[r²SCAN+rVV10] pristine monoclinic HfO2(001), surface Hf atom (bonded to 6 O, and to O of the adsorbate; 1.2 Å below the adsorbate-free surface's top heavy atom) beside intact adsorbed RuO4, coverage 0.95 × 10¹⁴ cm⁻² (remark: the surface is metastable, as it has a lower form; a bond of the surface opens): minimum Hf–O bond length = 1.98 Å, maximum Hf–O bond length = 2.31 Å, bond length between surface Hf and adsorbate O = 2.14 Å